We ran DFT-r2SCAN on a Ga atom (bonded to 5 O; 2.42 Å from the defect) at an O vacancy (charge +2; the missing O was bonded to 3 Ga; nearest metals Ga at 2.3 Å, Ga at 2.4 Å, Ga at 2.7 Å, Ga at 3.0 Å and Ga at 3.3 Å) in glassy Ga2O3 (remark: not checked against measurements; a learned potential made the glass; without the cell's charged background, about 0.2 eV higher per unit of positive charge; with the core hole its sign may differ) and found that its Ga 1s XPS binding energy shift (initial-state approximation) referenced to the mean of all Ga sites in the defect-free film is 0.20 eV and its defect-induced initial-state shift in the Ga 1s binding energy of the same atom is 0.13 eV.

We ran optB88-vdW//rev-vdW-DF2 on cyclo[CH2CH2CH2CH2CHCH] adsorbed on Si-terminated hexagonal MoSi2(10-11) (remark: the same calculation in rev-vdW-DF2 missed its lab check on binding energies) and found that its adsorption free energy in the harmonic approximation at 200 °C and 10 Pa is -0.01 eV, its adsorption free energy in the harmonic approximation at 300 °C and 10 Pa is 0.27 eV and its adsorption free energy in the harmonic approximation at 400 °C and 10 Pa is 0.55 eV.

When an O atom (bonded to 2 Ga and 1 Zn at 1.83 to 1.96 Å) in amorphous gallium zinc oxide with an atomic Ga:Zn ratio of 2:1 (quenched, defect-free, sample ID 1) is calculated with LAK on r²SCAN geometries (remark: such values missed their lab check; a learned potential made the glass), the ¹⁷O C_Q is 6.08 MHz.

We ran r²SCAN+rVV10 on the reaction C-H* + RuO4 → C-(RuO4·H)* at a full inhibitor layer of 1,3-dimethylimidazol-2-ylidene (bound by IMe + H* → C5H9N2*; 0.7 per nm²) on methylated amorphous SiO2 (a model of SiOCH), with 2.8 Si-CH3 and 1.4 OH per nm² (1.45 nm² cell) (remark: not checked against measurements; one patch of a glass that a learned potential made; the slab may have a lower form) and found that its reaction energy to the adsorbed products, relative to the separated reactants is -0.95 eV.

We ran ωB97X-D3(BJ) on the product complex of the gas-phase protolysis Ni(acac)2 + HCl → Ni(acac)Cl + Hacac (triplet; Hacac: acetylacetone (enol), acac: acetylacetonate) and found that its Ni–O distance (bond broken in the reaction) is 2.03 Å, its Mayer bond order for the nickel–oxygen bond that undergoes cleavage in the reaction is 0.31, its H–Cl distance (bond broken in the reaction) is 4.70 Å, its Mayer bond order for the hydrogen–chlorine bond that undergoes cleavage in the reaction is 0.00, its Ni-Cl internuclear distance for the bond formed in going from reactants to products is 2.19 Å and its Ni–Cl Mayer BO (bond made in the reaction) is 0.86.

When the bcc Mo(110) / about 20 Å of melt-quenched TaN / bcc Mo(110) junction (the lowest in energy of 3 small samples, listed from the bottom up, close-packed rows parallel) is calculated with DFT-PBEsol (remark: the same calculation in r2SCAN missed its lab check; a learned potential made the glass), the minimum rigid work of separation over all cuts is 4.40 J m-2, the work of separation with relaxation, at the weakest rigid cut is 3.33 J m-2, the rigid work of separation between the lower Mo and the TaN is 5.51 J m-2 and the rigid W_sep between the TaN and the upper Mo is 6.20 J m-2.

We ran r²SCAN+rVV10 on the reaction F(g) → F(surface) on initially clean InP(110) after adsorption of 16.3 F atoms per nm² (surface unit cell of 1.47 nm²) (remark: this method missed its lab check on metals; a rebuilt layer, which a real surface needn't reach) and found that its ΔEr averaged over coverage from 0 to this value is -4.36 eV.

We ran RPBE on a single Mo adatom at a close-packed step on Mo(110) with Cu in every other edge site (remark: the same calculation in r2SCAN+rVV10 missed its lab check on barriers; the adatom is metastable, as it's lower once it enters or rearranges the surface; the added element's arrangement is assumed) and found that its energy barrier for adatom hops across the upper terrace is 0.626 eV, its migration barrier along the step bottom, by hopping is 0.667 eV, its E_hop for descent over the step (from the upper edge) is 1.755 eV, its ES barrier for descent by hopping, E_saddle(step) − E_saddle(terrace) is 1.642 eV, its step-edge exchange barrier for downward transport, referenced to the adatom at the upper edge is 0.476 eV and its Ehrlich-Schwoebel (ES) barrier, exchange mechanism, as descent saddle minus terrace saddle is 0.363 eV.

We ran PBEsol ΔSCF on r²SCAN+rVV10 geometries on a Ge atom (bonded to 2 H, and to O of the surface) of intact adsorbed GeH2 on surface-hydroxylated (0001) α-Al2O3 (areal density of bridging OH = 15.3 nm⁻²) (coverage = 0.73/nm2) (remark: not checked against measurements; a 3p hole stands in for the 3d one) and found that its Ge 3d5/2 BE shift from Ge with 2 bonded H neighbors in GeH2 vapor is -3.57 eV.

We ran DFT-r2SCAN on a vanadium-for-hafnium substitution in m-hafnium oxide (charge +1, atom: Hf with 7 O at 2.03 to 2.20 Å, 3.9 Å from the defect) and found that its ground-state Bader charge of Hf is 2.66 e and its change in Hf Bader charge relative to the perfect crystal is 0.01 e.

When an O atom (bonded to 1 In, 1 Ga and 1 Zn at 1.80 to 2.22 Å) in amorphous InGaZnO4 (cooled at 270 K/ps) (defect-free, quenched sample 8) is calculated with DFT-r2SCAN (remark: such values missed their lab check; a learned potential made the glass), the ¹⁷O C_Q is 5.30 MHz and the ηQ is 0.56.

We ran a collision-limit estimate on ωB97M(2)//PBE0-D3(BJ) on the gas-phase reaction SnMe3F → SnMe2F + Me (remark: not checked against measurements) and found that its upper bound on log10(k∞/s⁻¹) at 200 °C is -14.2, its upper bound on log10(k∞/s⁻¹) at 300 °C is -8.5 and its upper bound on log10(k∞/s⁻¹) at 400 °C is -4.4.